Calculated properties

We ran GGA-PBEsol on LiNiS2 (C2/m) (at 6 GPa) and found that its volume is 13.1 Å³ per atom.
When In3Ga2As5 (C2) ((100)-plane biaxial strain: +1.2%) is calculated with r²SCAN, the volume is 26.4 Å³ per atom.
We ran GGA-PBEsol on Mg2Pt4B (Cmmm) ((001)-plane biaxial strain: -2%) and found that its volume is 14.4 Å³ per atom.
When La8Pt2Se2TeS3 (C2/m) ((100)-plane biaxial strain: -0.75%) is calculated with HSE06, the volume is 27.5 Å³ per atom.